DFT results

amorphous HfO₂ with a surface OH density of 6.7 nm⁻², surface Hf atom (bonded to 6 O, and to O of the adsorbate; 2.3 Å below the adsorbate-free surface's top heavy atom; one of 2 alike) beside intact adsorbed acetone, coverage 0.84 per nm² | r2SCAN ΔSCF on r2SCAN+rVV10 geometries (remark: its lab check passed, but had no case like this; one small patch, and a learned potential made the glass; its calibration, in a metal, may not carry over; a bond of the surface opens; less sure for a transition metal in a compound) | Hf 4f7/2 binding energy (referenced to the vacuum level of the adsorbate-free surface, calibrated to one measured line) 20.92 eV